First-principles data

e + NiHBr → H + NiBr+ + 2e (dissociative ionization, gas phase)
functional: CCSD(T)//ωB97X-D3(BJ)
remark: not checked against measurements; a ground state's spin is unsure
thermodynamic energy threshold E_thr at 0 K: 11.37 eV

gas-phase ion-pair formation e⁻ + SiH3CH2SiH2Me → SiH3CH2SiH2⁺ (rearranged) + CH3⁻ + e⁻, parent molecule: 1,3-disilabutane
functional: B2GP-PLYP-D3(BJ)//ωB97X-D3(BJ)
remark: not checked against measurements
thermodynamic energy threshold E_thr at 0 K: 10.36 eV

gas-phase ion-pair formation e⁻ + IO → O⁻ + I⁺ + e⁻
functional: CCSD(T)//ωB97X-D3(BJ)
remark: not checked against measurements
thermodynamic energy threshold E_thr at 0 K: 11.09 eV

gas-phase dissociative ionization e⁻ + InHMeCl → InHMe⁺ + Cl + 2 e⁻
functional: CCSD(T)//ωB97X-D3(BJ)
remark: not checked against measurements
thermodynamic energy threshold E_thr at 0 K: 10.50 eV

dissociative attachment of a free electron to POCl2 (gas phase, products PCl2⁻ and O)
functional: ωB97M-V//ωB97X-D3(BJ)
remark: not checked against measurements
thermodynamic energy threshold E_thr at 0 K: 3.16 eV

gas-phase dissociative electron attachment e⁻ + CuCp(PH3) → Cu(PH3)⁻ (as loosely held pieces) + Cp
functional: B2GP-PLYP-D3(BJ)//ωB97X-D3(BJ)
remark: not checked against measurements
thermodynamic energy threshold E_thr at 0 K: 3.09 eV

the gas-phase dissociative electron attachment e⁻ + SnF2Cl2 → SnF2Cl + Cl⁻
functional: PBE0-D3(BJ)//ωB97X-D3(BJ)
remark: not checked against measurements
thermodynamic energy threshold E_thr at 0 K: -0.02 eV

gas-phase ion-pair formation e⁻ + Zr(vinyl)(OMe)3 → Zr(OMe)3⁺ + C2H3⁻ + e⁻
functional: PBE0-D3(BJ)//ωB97X-D3(BJ)
remark: not checked against measurements
thermodynamic energy threshold E_thr at 0 K: 8.67 eV

gas-phase dissociative ionization e⁻ + SnH(OMe)2 → SnH(OMe)⁺ + OCH3 + 2 e⁻
functional: ωB97M-V//ωB97X-D3(BJ)
remark: not checked against measurements
thermodynamic energy threshold E_thr at 0 K: 10.29 eV

the gas-phase ion-pair formation e⁻ + NiCp(OH) → NiCp⁺ + OH⁻ + e⁻
functional: ωB97M-V//ωB97X-D3(BJ)
remark: not checked against measurements
thermodynamic energy threshold E_thr at 0 K: 9.16 eV

dissociative ionization of gaseous SnH3(SH) to SnH3⁺ + SH + 2e⁻ by electron impact
functional: r2SCAN-D4//ωB97X-D3(BJ)
remark: not checked against measurements
thermodynamic energy threshold E_thr at 0 K: 10.74 eV

CCl2Br + Br⁺ + 2e⁻ channel in the electron ionization of gas-phase CCl2Br2
functional: CCSD(T)//ωB97X-D3(BJ)
thermodynamic energy threshold E_thr at 0 K: 13.93 eV

e + COCl2 → Cl + ClCO+ + 2e (dissociative ionization, gas phase)
functional: PBE0-D3(BJ)//ωB97X-D3(BJ)
remark: not checked against measurements
thermodynamic energy threshold E_thr at 0 K: 11.74 eV

gas-phase ion-pair formation e⁻ + Si(iBu)F2 → Si(iBu)F⁺ + F⁻ + e⁻
functional: CCSD(T)//ωB97X-D3(BJ)
remark: not checked against measurements
thermodynamic energy threshold E_thr at 0 K: 10.12 eV

the gas-phase dissociative ionization e⁻ + SiCpF2 → SiF2 + Cp⁺ + 2 e⁻
functional: ωB97M-V//ωB97X-D3(BJ)
remark: not checked against measurements
thermodynamic energy threshold E_thr at 0 K: 9.14 eV

gas-phase dissociative electron attachment e⁻ + BMe2(PH3) → BMe(PH3) + CH3⁻
functional: CCSD(T)//ωB97X-D3(BJ)
remark: not checked against measurements; a ground state's spin is unsure
thermodynamic energy threshold E_thr at 0 K: 3.86 eV

gas-phase ion-pair dissociation e⁻ + AlH2(OH2) → AlH(OH2)⁺ + H⁻ + e⁻
functional: PBE0-D3(BJ)//ωB97X-D3(BJ)
remark: not checked against measurements
thermodynamic energy threshold E_thr at 0 K: 8.47 eV

the gas-phase dissociative electron attachment e⁻ + SiF3Br → SiF3⁻ + Br
functional: ωB97M-V//ωB97X-D3(BJ)
remark: not checked against measurements
thermodynamic energy threshold E_thr at 0 K: 1.70 eV

gas-phase dissociative electron attachment e⁻ + BCl3(OMe2) → BCl3⁻ + Me2O
functional: B2GP-PLYP-D3(BJ)//ωB97X-D3(BJ)
remark: not checked against measurements
thermodynamic energy threshold E_thr at 0 K: 0.05 eV

gas-phase dissociative ionization e⁻ + GaCl3(NHMe2) → GaCl3 + HNMe2⁺ + 2 e⁻
functional: PBE0-D3(BJ)//ωB97X-D3(BJ)
remark: not checked against measurements
thermodynamic energy threshold E_thr at 0 K: 9.64 eV

the gas-phase dissociative electron attachment e⁻ + GaH2(NEtMe) → GaH2 + NEtMe⁻
functional: ωB97M-V//ωB97X-D3(BJ)
remark: not checked against measurements
thermodynamic energy threshold E_thr at 0 K: 2.80 eV

the gas-phase dissociative electron attachment e⁻ + CHFBrI → CHBrI + F⁻
functional: CCSD(T)//ωB97X-D3(BJ)
remark: not checked against measurements
thermodynamic energy threshold E_thr at 0 K: 1.13 eV

gas-phase dissociative electron attachment e⁻ + n-C4H10 → nBu⁻ + H, parent molecule: butane
functional: CCSD(T)//ωB97X-D3(BJ)
remark: not checked against measurements
thermodynamic energy threshold E_thr at 0 K: 4.28 eV

the gas-phase dissociative electron attachment e⁻ + AlBr3(CO) → AlBr3⁻ + CO
functional: B2GP-PLYP-D3(BJ)//ωB97X-D3(BJ)
remark: not checked against measurements
thermodynamic energy threshold E_thr at 0 K: -1.02 eV

gas-phase dissociative ionization e⁻ + Hf(SiMe3)Cl3 → HfCl3 + SiMe3⁺ + 2 e⁻
functional: ωB97M-V//ωB97X-D3(BJ)
remark: not checked against measurements
thermodynamic energy threshold E_thr at 0 K: 8.80 eV

the gas-phase dissociative ionization e⁻ + ZnEt2(py) → ZnEt2 + pyridine⁺ + 2 e⁻, py: pyridine
functional: B2GP-PLYP-D3(BJ)//ωB97X-D3(BJ)
remark: not checked against measurements
thermodynamic energy threshold E_thr at 0 K: 9.57 eV

CF2Br + Br⁺ + 2e⁻ channel in the electron ionization of gas-phase CF2Br2
functional: B2GP-PLYP-D3(BJ)//ωB97X-D3(BJ)
remark: this method's mean absolute error is over its lab check's limit
thermodynamic energy threshold E_thr at 0 K: 14.31 eV

gas-phase ion-pair formation e⁻ + CuCp(PF3) → CuCp⁺ + PF3⁻ + e⁻
functional: ωB97M-V//ωB97X-D3(BJ)
remark: not checked against measurements
thermodynamic energy threshold E_thr at 0 K: 9.60 eV

TaF2Cl2 + F⁺ + 2e⁻ channel in the electron ionization of gas-phase TaF3Cl2
functional: CCSD(T)//ωB97X-D3(BJ)
remark: not checked against measurements
thermodynamic energy threshold E_thr at 0 K: 23.06 eV

gas-phase ion-pair formation e⁻ + BBr3(OMe2) → BBr2(OMe2)⁺ + Br⁻ + e⁻
functional: CCSD(T)//ωB97X-D3(BJ)
remark: not checked against measurements
thermodynamic energy threshold E_thr at 0 K: 6.12 eV

gas-phase ion-pair dissociation e⁻ + ReO2Cl2 → ReO2Cl⁺ + Cl⁻ + e⁻
functional: CCSD(T)//ωB97X-D3(BJ)
remark: not checked against measurements; some of this molecule's thresholds have a large triples correction
thermodynamic energy threshold E_thr at 0 K: 9.36 eV

gas-phase ion-pair formation e⁻ + Mg(vinyl)Cl → Mg(vinyl)⁺ + Cl⁻ + e⁻
functional: r2SCAN-D4//ωB97X-D3(BJ)
remark: not checked against measurements
thermodynamic energy threshold E_thr at 0 K: 8.04 eV